Simulation summary

## 2Ha-TaSe₂, neutral selenium monovacancy, supercell of 24 atoms, under tantalum-rich conditions
r2SCAN+D3(BJ) results
E_form: 1.09 eV

## BaSrZrGeO₆ in F4̄3m, neutral strontium monovacancy, 40-atom supercell, elemental reference states
optB88-vdW results
remark: doubtful: it includes the strain energy of another functional's geometry
E_form: 8.89 eV

## CoNiSi₄ in R3̄m, neutral nickel monovacancy, 24-atom supercell, elemental reference states
LDA results
E_form: 2.78 eV

## ThGeSe in I4/mmm, neutral O interstitial, 30-atom cell, from the pure elements
SevenNet-0 (machine-learned potential) results
E_form: -3.03 eV

## ε-InSe, neutral antisite selenium on the indium sublattice (site 2 of 2), biaxially strained by +2% in the (0001) plane, supercell of 32 atoms, selenium-rich
PBE+D3(BJ) results
E_form: 1.27 eV

## Se in P3121, neutral Cu interstitial, 27-atom cell, from the pure elements
MACE-MPA-0+D3(BJ) (machine-learned potential) results
remark: doubtful: it relaxed to a cell whose proportions differ from the given one's by over 8%
E_form: 0.43 eV

## TiGeO₄ in P4̄2₁m, neutral germanium monovacancy, 24-atom supercell, elemental reference states
PBE results
E_form: 9.87 eV

## SnGe7 in P-43m, neutral Ge vacancy (next to 4 Ge), 32-atom cell, Ge-rich
PBE results
E_form: 2.17 eV

## 3C-SiC in F4̄3m, neutral interstitial fluorine, supercell of 54 atoms, under silicon-rich conditions
SevenNet-l3i5 (machine-learned potential) results
E_form: 1.63 eV

## VMoN₂ in P6̄m2, neutral nitrogen self-interstitial, 32-atom supercell, elemental reference states
LAK results
remark: doubtful: it includes the strain energy of another functional's geometry
E_form: 3.95 eV

## GeSb₂Se₄ in R3̄m, neutral germanium monovacancy, 28-atom supercell, elemental reference states
PBEsol results
remark: doubtful
E_form: 1.03 eV

## Pb₃Sn₂S₃Se₂ in Cm, neutral antisite tin on the selenium sublattice (site 1 of 2), 30-atom supercell, elemental reference states
r2SCAN results
remark: doubtful: it includes the strain energy of another functional's geometry
E_form: 2.63 eV

## Ge₃SiO₈ in C2/m, neutral interstitial hydrogen, 36-atom supercell, elemental reference states
r2SCAN results
E_form: 2.93 eV

## CdSn5S6 in Pm, neutral Cd-on-Sn antisite (site 3 of 5), 24-atom cell, from the pure elements
LDA results
remark: doubtful: it includes the strain energy of another functional's geometry
E_form: 0.54 eV

## AlSb in I4̄m2, neutral antimony monovacancy, biaxially strained by +1.6% in the (001) plane, supercell of 54 atoms, aluminum-rich
r2SCAN+rVV10 results
remark: doubtful: it includes the strain energy of another functional's geometry
E_form: 3.56 eV

## Cs2ClBr in P4/mmm, neutral Br vacancy, 32-atom cell, from the pure elements
LDA results
remark: doubtful: it includes the strain energy of another functional's geometry
E_form: 5.04 eV